Within optB86b-vdW, GaB3N2P2 (space group Pmm2) (at 4 GPa) is found to have a direction-averaged hole mass mh (harmonic mean) of 0.342 m_e.